Computed values

C4H4Cl2 in P-1, at 6 GPa by sX-LDA => calculated smallest direct gap 2.473 eV